Relaxed structures from a DFT study of Ni on In's site at the In core of the 30° Shockley partial in InP (F-43m)

They can include metastable forms and reference structures, such as a clean host or a free molecule. Learned potentials proposed many of the starting structures, and made any amorphous part.

The defect in the dipole's cell (In287NiP288, charge +3, net moment 2 μB), relaxed in r2SCAN:
576
Lattice="22.3452 -20.4671 0.9988 21.172 20.4671 -0.9253 0 0 16.707" pbc="T T T"
P 13.005 9.786 -0.395
In 15.429 10.637 -0.278
In 29.913 10.637 -0.341
P 15.457 13.209 -0.268
P 17.894 6.394 -0.219
P 25.145 6.38 -0.176
In 20.311 7.233 -0.18
In 27.54 7.243 -0.23
P 20.283 9.789 -0.208
P 27.513 9.789 -0.25
In 22.695 10.634 -0.2
P 22.697 13.19 -0.173
In 17.886 14.048 -0.187
In 25.103 14.04 -0.204
P 22.813 2.971 -0.084
In 17.969 3.841 -0.141
In 25.207 3.828 -0.099
P 17.948 16.612 -0.106
P 25.126 16.594 -0.129
In 20.379 17.473 -0.08
In 15.864 0.445 0.045
P 13.525 -0.476 0.143
P 20.56 -0.424 0.06
P 27.862 -0.429 0.105
In 22.965 0.421 0.059
In 30.245 0.483 0.146
P 18.304 -3.822 0.211
P 25.59 -3.831 0.226
In 20.711 -2.976 0.184
In 13.552 -3.03 0.292
In 28.005 -2.987 0.286
P 30.523 -7.238 0.409
P 32.964 -3.762 0.417
In 11.178 -6.56 0.478
In 32.938 -6.354 0.511
P 11.228 -4.047 0.49
P 8.742 -7.29 0.615
In 6.346 -3.007 0.73
In 35.384 -2.894 0.791
P 6.383 -0.444 0.862
In 4.049 0.469 0.976
P 42.902 -0.431 1.07
P 35.435 -0.306 1.12
In 40.507 0.435 1.127
P 4.403 3.002 1.232
Ni 33.448 0.695 1.326
In 6.859 3.829 1.3
P 6.919 6.386 1.421
In 35.907 3.901 1.459
P 35.964 6.44 1.533
P 9.97 -0.635 1.628
In 9.358 7.195 1.623
P 11.893 2.921 1.72
P 33.571 2.891 1.698
In 31.148 7.295 1.728
P 31.138 9.832 1.737
In 11.793 10.655 1.675
P 14.244 6.383 1.772
P 16.65 9.795 1.819
In 26.308 10.637 1.846
In 14.303 3.825 1.852
In 28.796 3.861 1.919
P 21.525 6.383 1.917
P 28.763 6.408 1.852
In 16.666 7.233 1.857
In 23.932 7.232 1.911
P 23.903 9.786 1.888
In 19.071 10.636 1.878
P 19.088 13.197 1.901
P 26.304 13.19 1.872
In 21.505 14.048 1.923
P 19.188 2.982 1.97
P 26.424 2.972 1.995
In 21.596 3.829 1.993
P 21.559 16.607 2.002
In 23.974 17.471 1.984
In 12.243 0.41 2.145
In 21.94 -16.609 2.226
P 16.961 -0.42 2.195
P 24.2 -0.438 2.155
P 31.649 -0.303 2.201
In 19.362 0.433 2.154
In 26.59 0.423 2.151
P 19.523 -17.477 2.264
P 22.006 -14.053 2.321
In 24.427 -13.202 2.334
In 21.999 -6.386 2.346
P 21.937 -3.831 2.277
In 17.108 -2.972 2.304
In 24.347 -2.991 2.295
In 17.206 -13.183 2.377
P 17.201 -10.634 2.414
P 24.451 -10.64 2.371
In 19.613 -9.784 2.369
In 26.873 -9.797 2.423
P 19.587 -7.23 2.357
P 26.875 -7.229 2.399
In 14.757 -6.393 2.443
P 14.714 -3.839 2.407
P 29.282 -3.801 2.391
In 31.696 -2.892 2.443
In 29.298 -6.381 2.478
In 9.961 -3.099 2.471
P 31.726 -10.692 2.572
In 12.377 -9.802 2.559
P 12.36 -7.258 2.603
P 34.16 -7.228 2.617
In 7.535 -6.437 2.711
In 36.585 -6.386 2.799
P 7.558 -3.886 2.768
In 7.814 0.428 2.796
P 36.63 -3.804 2.859
In 39.081 -2.987 2.977
P 2.951 -0.436 3.08
In 0.564 0.44 3.123
P 39.224 -0.422 3.171
In 36.837 0.488 3.159
P 8.132 2.927 3.373
P 37.093 3.017 3.52
In 34.776 7.281 3.638
In 10.592 3.72 3.748
In 32.372 3.896 3.732
P 10.583 6.305 3.733
P 32.374 6.434 3.782
In 13 7.206 3.842
P 13.005 9.783 3.782
In 29.925 10.663 3.834
In 27.546 7.253 3.94
P 27.524 9.802 3.927
In 15.426 10.641 3.894
P 15.448 13.214 3.898
P 15.529 2.974 3.979
P 30.015 3.002 4.006
In 17.953 3.824 4.04
P 17.887 6.382 3.959
P 25.151 6.386 4
In 20.304 7.23 3.998
P 20.283 9.789 3.97
In 22.697 10.64 3.977
P 22.711 13.2 4.003
In 17.877 14.047 3.985
In 25.121 14.058 3.973
P 25.183 16.618 4.047
P 22.82 2.975 4.091
In 25.212 3.835 4.072
P 17.933 16.611 4.06
In 20.361 17.468 4.095
P 20.602 -0.43 4.232
In 15.668 0.429 4.244
In 22.994 0.426 4.233
In 30.189 0.461 4.174
P 23.125 -17.472 4.31
In 25.551 -16.611 4.325
P 27.823 -0.446 4.252
In 18.336 -16.597 4.356
P 25.625 -14.055 4.426
In 20.807 -13.191 4.414
P 23.216 -7.233 4.441
In 18.382 -6.385 4.448
P 18.326 -3.833 4.385
P 25.583 -3.837 4.4
In 20.727 -2.982 4.36
In 27.999 -3 4.448
P 13.227 -0.431 4.37
P 18.392 -14.045 4.453
In 28.052 -13.215 4.5
P 20.817 -10.635 4.455
P 28.087 -10.65 4.522
In 16.005 -9.788 4.514
In 23.234 -9.791 4.455
P 15.979 -7.241 4.513
In 25.635 -6.398 4.474
In 13.478 -2.98 4.473
P 13.603 -10.652 4.609
In 30.514 -9.814 4.639
P 30.526 -7.234 4.585
P 32.97 -3.758 4.578
In 32.942 -6.355 4.678
In 11.115 -6.349 4.664
P 11.059 -3.761 4.683
P 8.736 -7.256 4.793
In 6.431 -3 4.899
In 35.418 -3.01 4.968
P 6.719 -0.439 4.989
In 4.273 0.428 5.121
P 42.839 -0.436 5.244
P 35.71 -0.442 5.292
In 40.455 0.444 5.276
P 4.438 2.981 5.398
In 6.881 3.812 5.457
In 35.983 3.943 5.633
P 6.929 6.376 5.583
P 35.98 6.473 5.72
In 33.549 0.671 5.763
In 9.361 7.195 5.791
In 11.792 10.654 5.85
P 11.843 2.887 5.928
P 33.566 3.154 5.874
In 31.152 7.274 5.88
P 31.141 9.816 5.901
In 14.275 3.795 6.041
P 14.231 6.361 5.953
P 28.763 6.405 6.024
In 16.655 7.223 6.032
P 16.644 9.789 5.992
In 26.305 10.632 6.021
P 19.193 2.982 6.143
In 28.796 3.861 6.082
P 21.526 6.383 6.092
In 23.932 7.231 6.085
P 23.901 9.784 6.064
In 19.066 10.634 6.053
P 19.085 13.197 6.073
P 26.297 13.183 6.053
In 21.504 14.049 6.094
In 23.976 17.481 6.143
P 26.425 2.971 6.169
In 21.599 3.83 6.166
P 21.561 16.61 6.169
P 16.978 -0.43 6.293
P 24.203 -0.436 6.339
P 31.398 -0.433 6.346
In 19.372 0.432 6.29
In 26.595 0.425 6.325
P 19.507 -17.474 6.432
In 21.927 -16.607 6.401
P 21.998 -14.052 6.496
In 24.417 -13.197 6.511
P 24.443 -10.64 6.547
In 19.62 -9.777 6.549
P 19.588 -7.224 6.542
In 22.001 -6.385 6.526
P 14.714 -3.85 6.532
P 21.939 -3.829 6.461
In 17.107 -2.981 6.459
In 24.349 -2.99 6.473
In 17.221 -13.164 6.554
P 17.208 -10.618 6.6
In 26.867 -9.806 6.602
P 26.861 -7.242 6.575
In 14.761 -6.402 6.598
P 29.253 -3.834 6.566
In 31.678 -2.999 6.625
In 12.107 0.404 6.566
P 31.725 -10.693 6.744
In 12.376 -9.811 6.687
P 12.362 -7.269 6.689
In 29.283 -6.406 6.655
P 34.158 -7.229 6.792
In 7.528 -6.45 6.902
In 9.927 -3.098 6.912
In 36.592 -6.417 6.989
P 7.528 -3.905 6.99
P 36.646 -3.842 7.062
In 39.093 -3.009 7.161
P 2.969 -0.422 7.172
In 0.571 0.441 7.244
In 7.675 0.444 7.222
P 39.29 -0.446 7.376
In 36.945 0.486 7.403
P 8.087 2.963 7.574
P 9.929 -0.626 7.737
P 37.108 3.02 7.705
In 34.778 7.324 7.819
In 10.559 3.739 7.944
P 10.573 6.319 7.912
In 32.328 3.965 7.977
P 32.369 6.487 7.973
In 12.995 7.208 8.019
P 13.004 9.785 7.957
In 29.917 10.631 8.005
P 17.893 6.396 8.134
In 27.542 7.241 8.118
P 20.281 9.79 8.146
P 27.515 9.787 8.102
In 15.43 10.631 8.075
P 15.458 13.202 8.086
In 25.102 14.041 8.149
P 15.559 2.979 8.152
P 30 3.011 8.188
In 17.969 3.843 8.212
In 25.208 3.828 8.25
P 25.147 6.379 8.176
In 20.31 7.234 8.173
In 22.694 10.635 8.154
P 22.694 13.191 8.18
In 17.886 14.043 8.166
P 17.95 16.608 8.246
P 25.123 16.595 8.225
P 22.814 2.971 8.268
In 20.382 17.473 8.274
P 27.805 -0.452 8.438
P 20.561 -0.423 8.412
In 15.865 0.446 8.399
In 22.966 0.421 8.409
In 30.151 0.479 8.404
P 23.127 -17.473 8.476
In 18.354 -16.594 8.538
In 25.558 -16.616 8.485
In 20.711 -2.976 8.536
P 13.526 -0.476 8.497
P 25.626 -14.059 8.592
P 18.397 -14.043 8.631
In 20.812 -13.191 8.594
P 20.821 -10.637 8.633
In 23.236 -9.793 8.635
P 23.217 -7.235 8.619
In 18.371 -6.375 8.627
P 18.304 -3.821 8.563
P 25.581 -3.84 8.578
In 13.552 -3.03 8.646
In 27.996 -3.009 8.629
In 28.058 -13.23 8.667
P 28.086 -10.663 8.697
In 15.995 -9.771 8.692
P 15.961 -7.221 8.694
In 25.633 -6.401 8.652
P 13.58 -10.602 8.788
In 30.512 -9.825 8.816
P 30.521 -7.244 8.763
In 11.179 -6.561 8.83
P 11.228 -4.048 8.843
P 32.965 -3.774 8.767
In 32.941 -6.374 8.86
P 8.744 -7.295 8.966
In 6.344 -3.008 9.084
In 35.414 -3.019 9.147
P 6.38 -0.444 9.216
In 4.044 0.468 9.328
P 42.909 -0.432 9.423
P 35.687 -0.44 9.465
In 40.519 0.44 9.474
P 4.4 3.001 9.585
In 6.856 3.827 9.653
In 35.987 3.952 9.813
P 6.917 6.384 9.775
P 35.982 6.478 9.887
P 9.969 -0.635 9.981
In 33.545 0.682 10.016
In 9.357 7.192 9.977
In 11.792 10.648 10.03
P 11.892 2.921 10.074
P 33.568 3.164 10.065
P 14.243 6.383 10.126
In 31.146 7.296 10.08
P 31.14 9.832 10.089
In 14.302 3.825 10.206
P 28.762 6.409 10.206
In 16.665 7.233 10.212
P 16.649 9.795 10.176
P 23.904 9.785 10.24
In 19.07 10.635 10.232
In 26.309 10.636 10.199
P 26.304 13.188 10.224
P 19.189 2.982 10.323
P 26.421 2.97 10.348
In 21.598 3.829 10.347
In 28.788 3.866 10.276
P 21.526 6.383 10.27
In 23.933 7.231 10.264
P 19.087 13.197 10.257
In 21.504 14.048 10.277
In 23.973 17.471 10.339
P 21.558 16.607 10.358
P 16.964 -0.419 10.549
P 24.194 -0.439 10.509
P 31.391 -0.435 10.536
In 12.242 0.41 10.498
In 19.366 0.434 10.508
In 26.581 0.423 10.509
P 19.521 -17.474 10.615
In 21.941 -16.611 10.578
P 21.936 -3.83 10.63
In 24.345 -2.993 10.649
P 22.004 -14.055 10.674
In 17.225 -13.161 10.73
In 24.425 -13.207 10.687
P 24.445 -10.647 10.725
In 19.62 -9.776 10.722
P 19.588 -7.225 10.711
In 22 -6.384 10.699
P 29.248 -3.837 10.746
In 17.11 -2.971 10.657
P 17.208 -10.617 10.768
In 26.867 -9.81 10.777
P 26.86 -7.245 10.752
In 14.758 -6.391 10.796
In 29.281 -6.411 10.834
P 14.715 -3.838 10.761
In 9.961 -3.1 10.825
In 31.672 -3.007 10.813
P 31.723 -10.696 10.926
In 12.379 -9.801 10.913
P 12.361 -7.258 10.956
P 34.159 -7.236 10.973
In 7.536 -6.441 11.063
P 7.558 -3.89 11.121
In 7.813 0.428 11.149
In 36.591 -6.418 11.169
P 36.642 -3.841 11.242
In 39.091 -3.01 11.337
P 2.949 -0.436 11.436
P 39.282 -0.444 11.542
In 0.562 0.44 11.482
In 36.936 0.493 11.592
P 8.131 2.926 11.727
P 37.105 3.028 11.885
In 34.786 7.289 12.004
In 10.591 3.719 12.101
P 10.582 6.304 12.088
P 13.004 9.782 12.138
In 32.327 3.958 12.183
P 32.369 6.479 12.157
In 12.999 7.204 12.197
In 29.928 10.66 12.191
P 15.53 2.974 12.332
P 17.887 6.382 12.313
In 27.547 7.254 12.299
P 20.284 9.788 12.323
P 27.526 9.802 12.28
In 15.426 10.636 12.256
In 22.697 10.639 12.33
P 15.449 13.208 12.272
In 17.878 14.041 12.345
In 25.122 14.057 12.325
P 22.822 2.974 12.446
P 29.998 3.006 12.37
In 17.954 3.823 12.394
In 25.214 3.834 12.432
P 25.153 6.385 12.354
In 20.305 7.229 12.351
P 22.711 13.199 12.356
P 17.934 16.605 12.427
P 25.184 16.618 12.401
In 20.362 17.466 12.454
P 27.796 -0.452 12.62
P 20.607 -0.428 12.588
In 15.669 0.429 12.598
In 23 0.426 12.595
In 30.145 0.475 12.605
P 23.122 -17.472 12.665
In 18.354 -16.592 12.717
In 25.55 -16.613 12.68
P 18.327 -3.83 12.739
In 20.728 -2.981 12.715
P 13.228 -0.431 12.723
P 25.623 -14.057 12.781
P 18.396 -14.04 12.808
In 20.812 -13.19 12.769
P 20.817 -10.634 12.809
In 23.234 -9.792 12.81
P 23.212 -7.234 12.795
In 18.384 -6.383 12.803
In 25.63 -6.402 12.829
P 25.575 -3.841 12.755
In 13.479 -2.98 12.827
In 27.99 -3.009 12.811
In 28.051 -13.218 12.854
P 28.084 -10.654 12.877
In 16.008 -9.783 12.87
P 15.98 -7.236 12.867
P 30.522 -7.24 12.941
P 32.967 -3.771 12.947
P 13.605 -10.645 12.965
In 30.512 -9.82 12.995
In 32.941 -6.369 13.038
In 11.115 -6.349 13.018
P 11.059 -3.761 13.036
P 8.737 -7.258 13.146
In 6.432 -3.001 13.251
In 35.417 -3.005 13.331
P 6.72 -0.44 13.342
In 4.274 0.427 13.476
P 42.844 -0.439 13.61
P 35.688 -0.433 13.654
In 40.464 0.444 13.665
P 4.438 2.981 13.752
In 6.881 3.812 13.811
P 6.929 6.376 13.938
In 35.987 3.94 14.013
P 35.983 6.471 14.082
In 9.361 7.196 14.146
In 11.792 10.656 14.207
In 33.558 0.679 14.305
P 11.843 2.887 14.281
P 33.567 3.165 14.262
P 14.231 6.36 14.307
In 31.148 7.283 14.267
P 31.14 9.823 14.266
In 14.275 3.794 14.395
P 21.527 6.382 14.445
P 28.761 6.408 14.383
In 16.655 7.22 14.387
In 23.933 7.23 14.44
P 16.646 9.785 14.351
P 23.901 9.783 14.416
In 19.068 10.632 14.408
In 26.305 10.633 14.375
P 19.088 13.195 14.431
P 26.298 13.183 14.406
In 21.506 14.047 14.449
P 19.193 2.981 14.496
P 26.425 2.971 14.529
In 21.6 3.829 14.521
In 28.795 3.864 14.465
P 21.563 16.608 14.525
In 23.978 17.481 14.497
P 16.979 -0.43 14.646
In 19.373 0.432 14.644
P 24.212 -0.434 14.704
P 31.381 -0.435 14.722
In 26.608 0.425 14.712
P 19.51 -17.473 14.796
In 21.93 -16.607 14.76
P 21.94 -3.827 14.817
In 17.107 -2.98 14.814
In 24.35 -2.988 14.832
P 21.999 -14.052 14.853
In 17.223 -13.163 14.912
In 24.417 -13.197 14.866
P 24.443 -10.64 14.902
In 19.621 -9.776 14.904
P 19.589 -7.223 14.896
P 26.859 -7.242 14.929
In 22.002 -6.383 14.882
P 14.714 -3.849 14.887
P 29.246 -3.835 14.924
In 12.107 0.404 14.919
P 17.208 -10.618 14.955
In 12.376 -9.809 15.045
In 26.866 -9.806 14.957
P 12.362 -7.267 15.044
In 14.762 -6.401 14.954
In 29.28 -6.406 15.011
In 31.67 -3.002 14.994
P 31.725 -10.692 15.101
P 34.156 -7.227 15.154
In 7.529 -6.45 15.255
P 7.528 -3.905 15.343
In 9.927 -3.098 15.265
In 36.584 -6.396 15.354
P 36.628 -3.818 15.438
In 39.082 -3.007 15.52
P 2.973 -0.423 15.528
In 0.577 0.44 15.606
In 7.676 0.444 15.575
P 39.259 -0.445 15.745
In 36.892 0.46 15.834
P 8.088 2.963 15.928
P 9.93 -0.626 16.09
P 37.108 3.005 16.074
In 34.771 7.319 16.183
In 10.56 3.74 16.297
P 10.574 6.32 16.266
P 32.372 6.464 16.343
In 32.368 3.93 16.421
In 12.996 7.209 16.373
P 15.559 2.978 16.506
P 30.013 3.009 16.545
P 23.131 -17.473 16.833
In 25.56 -16.614 16.84
In 18.345 -16.598 16.902
P 25.628 -14.057 16.947
P 18.396 -14.047 16.987
In 20.81 -13.191 16.95
In 28.059 -13.227 17.022
P 20.821 -10.636 16.987
In 15.994 -9.774 17.048
In 23.237 -9.79 16.99
P 15.961 -7.224 17.048
P 23.222 -7.232 16.973
In 18.37 -6.377 16.981
In 25.639 -6.392 17.008
P 28.088 -10.659 17.051
P 13.579 -10.606 17.143
In 30.513 -9.819 17.171
